HgGaTeCl (P3m1)
functional: r2SCAN+rVV10
energy above the convex hull: 105 meV atom⁻¹
cohesive energy (E_coh): 2.45 eV per atom
ρ: 5.63 g cm⁻³
SOC-corrected formation energy: -0.527 eV per atom

TaAgAl (P21/m)
functional: DFT (r2SCAN)
Fermi-level DOS projected onto Ta 5d orbitals (per eV per Ta atom): 0.76
Fermi-level DOS projected onto Ag 4d orbitals (per eV per Ag atom): 0.073
Fermi-level DOS projected onto Al 3p orbitals (per eV per Al atom): 0.34

CaCoN (P4/mmm)
functional: DFT (r2SCAN)
electron effective mass m*: 0.45 m₀

YSc(BO₃)₂ (R3̄)
functional: DFT (r2SCAN)
principal component of the electric field gradient at the yttrium site: -5.02 ×10²¹ V/m²
ηQ(Y): 0.00
principal component of the electric field gradient at the scandium site: -1.64 ×10²¹ V/m²
ηQ(Sc): 0.00
absolute value of the nuclear quadrupole coupling constant of scandium: 8.72 MHz
highest pure quadrupole resonance frequency of scandium: 1.87 MHz

CuBr₂ (C2/m)
functional: hybrid DFT (HSE06)
calculated VBM–CBM gap: 2.0 eV

BaAg₂Al₅ (Immm)
functional: DFT (r2SCAN)
volume-normalized absorption cross section of a small nanosphere in water (400–700 nm): 11 μm²/μm³
volume-normalized absorption cross section of a small nanosphere in water (700–1350 nm): 4.7 μm²/μm³

IrMoO₆ (P2₁/c)
functional: DFT (r2SCAN)
net magnetization: 0.0 μB/atom

Na₃CdIn₃Cl₈ (R3̄m)
functional: r2SCAN+rVV10
principal component of the electric field gradient at the sodium site: 0.22 ×10²¹ V/m²
ηQ(Na): 0.11
absolute value of the nuclear quadrupole coupling constant of sodium: 0.548 MHz
highest pure quadrupole resonance frequency of sodium: 0.275 MHz
principal component of the electric field gradient at the cadmium site: 0.57 ×10²¹ V/m²
ηQ(Cd): 0.00

CrTi(PO₄)₂ (P1)
functional: r2SCAN+U
ratio of bulk to shear moduli (K/G): 2.41
speed of sound (longitudinal): 8.03 km s⁻¹
shear-wave speed cs: 4.15 km s⁻¹
Debye velocity: 4.65 km s⁻¹
TD: 599 K
glass limit of κ_lat: 1.7 W/(m K)

ordered CsSr₀.₅Ca₀.₅I₃ (Fm3̄m)
functional: hybrid DFT (HSE06)
calculated direct band gap: 4.73 eV
calculated electronic band gap Eg with SOC included: 4.50 eV
calculated lowest direct energy gap with spin–orbit effects: 4.50 eV

Ca₃BCNBr₂ (Pnma)
functional: DFT (r2SCAN)
energy above the convex hull: 0.0 meV atom⁻¹
cohesive energy (E_coh): 4.85 eV per atom
ρ: 3.28 g cm⁻³

Y₄Au₃Sn (Pmm2)
functional: DFT (r2SCAN)
principal component of the electric field gradient at the tin site: -0.97 ×10²¹ V/m²
ηQ(Sn): 0.79